AgAu3Hg4S4 in P-1, #2, (100) in-plane biaxial strain of +3% by r²SCAN -> E_strained − E_unstrained 5.821 meV atom⁻¹, average in-plane stress (σxx + σyy)/2 (tensile > 0) 1.215 GPa
titanite-type CaGe2O5 in C2/c, #15, sheared by +1.8% between the [100] and [010] axes by rigid-ion Morse (force field) -> E_strained − E_unstrained 0.698 meV atom⁻¹, shear component of the stress tensor 1.045 GPa